First-principles data

Compound	System	Functional	Remark	Harmonic wavenumber (intensity-weighted mean) [cm-1]	Harmonic wavenumber with D in place of H [cm-1]
Si(111) with a full monolayer of H in on-top sites	band of the antisymmetric deformation of CH3 bonded to N (the higher in wavenumber of 2 such; 3 modes per cell) at the reacting site after the step Si-H* + Hf(NEtMe)4 → Si-Hf(NEtMe)3* + HNEtMe, 1.2 nm² cell	r2SCAN+rVV10	the product may have lower forms	1502	1073